First-principles data

With PET-MAD-S 1.6 (machine-learned potential), we obtain for Au₃IrAgPt [P4mm] an elastic modulus C44 of 25.32 GPa, a highest Γ-point phonon frequency of the simulation cell of 178.9 cm-1 and an energy of mixing ΔE_mix (reference states: PtAg₂Au₃ and PtIr₂Au₃, both in space group P4mm) of 76.01 meV atom⁻¹.

With PBEsol, we obtain for the (0001) Fe₂Mn surface [P3̄m1] (4.8 Å thick layer) an electron work function of 4.33 eV.

Calculations on the (010) InCu₂LaO₄ surface [C2/m] (5.5 Å thick layer) with r2SCAN yield a CBM depth below vacuum of 2.63 eV.

Calculations on a two-dimensional crystal of BiSbTe₃ [R3̄m] (2 ML) with r²SCAN+D3(BJ) yield a CBM depth below vacuum of 4.24 eV.

Calculations on a tungsten substitutional on tantalum (W_Ta) in Ta₂HfC₃ [P3̄m1] (1 out of 8) with PW91 (remark: doubtful: it includes the strain energy of another functional's geometry) yield a substitution energy of 1.62 eV.

Calculations on the (001) surface of BiPO4 [Cmcm] (7.2 Å film) with PBEsol yield a CBM depth below vacuum of 3.18 eV.

With PBE, we obtain for SnCuNiCo [P2₁/m] an a-axis lattice constant of 4.714 Å, a cell length b of 4.276 Å, a c of 5.350 Å, a volumetric mass density of 9.239 g/cm3, an average nearest-neighbor distance ⟨dNN⟩ of 2.570 Å and an interaxial angle β in the conventional cell of 91.25 deg.

With LAK, we obtain for Cd₆SeSTe₄ [Cm] (remark: doubtful: it includes the strain energy of another functional's geometry) a ΔHf of -0.67 eV atom⁻¹.

Calculations on ZnCdSn₂O₄ [P4/mmm] with MACE-MPA-0 (machine-learned potential) yield a mean atomic volume of 14.7 Å³/atom.

With LDA, we obtain for HfTaSe4 [P-3m1] an electronic density of states near the Fermi level (within about 0.4 eV) of 0.366 states/eV per atom.

Calculations on a lead substitutional on gallium (Pb_Ga) in GaInO₃ [R32] (1 out of 8) with PBEsol (remark: doubtful) yield a M_tot per cell of 0.481 Bohr magnetons and a highest spin moment of any atom of 0.111 Bohr magnetons.

Experiment gives SnO2 (P42/mnm) a band gap of 3.7 eV (n-type). With revPBE+D3(BJ), we obtain for the (001) rutile stannic oxide surface (4.9 Å thick layer) a calculated lowest direct bandgap of 0.496 eV.

Calculations on neutral antisite tin on the sulfur sublattice (Sn_S) (next to 2 Nb and 1 Sn) in SnNbS₄ [P2/m] (cell size N_atoms = 24) with PBE+D3(BJ) yield an electronic density of states near the Fermi level (within about 0.4 eV) of 0.268 states/eV per atom.

With PBE, we obtain for a neutral missing phosphorus atom (v_P) (5-fold site) in β-tungsten diphosphide (cell size N_atoms = 36) a maximum atomic displacement in the host lattice of 0.150 Å.

With PBE, we obtain for a (110)-oriented slab of indium(III) phosphide (ca. 8 Å thick, outermost phosphorus exchanged for arsenic) an average nearest-neighbor distance ⟨dNN⟩ of 2.575 Å, a distance between the outermost atomic planes of 7.109 Å and a nearest-neighbor distance between a substituted site and the rest of the film of 2.624 Å.

With HSEsol, we obtain for the (100) Pb₂SnS₃ surface [Immm] (8.3 Å thick layer) a calculated lowest direct bandgap of 1.641 eV.

Calculations on SiAs₂O₇ [P2₁/c] with PBEsol yield an effective mass of electrons of 0.44 m_e.

Calculations on a neutral carbon interstitial (Cᵢ) in SnSi₄C₅ [R3m] (cell size N_atoms = 30) with PBE yield a M_tot per cell of 2 Bohr magnetons and a highest spin moment of any atom of 0.357 Bohr magnetons.

With PBE, we obtain for the (010) surface of TiPdSi2 [P21/m] (5.3 Å film) an E_surf of 1.35 J/m².

Calculations on a neutral Ge-on-Si antisite (site 5 of 6) in Si2CGe [P3m1] (36-atom cell) with PBE yield an electronic density of states near the Fermi level (within about 0.4 eV) of 0.181 states/eV per atom.

Calculations on the (11-20) surface of ilmenite-type MgSnO3 [R-3] (7.9 Å film) with PBE+D3 yield a VBM depth below vacuum of 6.77 eV.

With PBE, we obtain for the (11-20) surface of GeC [R-3m] (6.5 Å film) an average nearest-neighbor distance ⟨dNN⟩ of 1.722 Å, a film thickness t from the outermost nuclear positions of 5.280 Å and a smallest interatomic separation of 1.323 Å.

Calculations on Y₂ScLuO₆ [Cm] with r2SCAN yield an εs of 27.9.

Measurements on LiI (Fm-3m) find an ionisation energy of 7.3 eV (photoemission threshold). With HSE06@PBE, we obtain for the (110) NaCl-type lithium iodide surface (4.2 Å thick layer) a VBM depth below vacuum of 6.56 eV.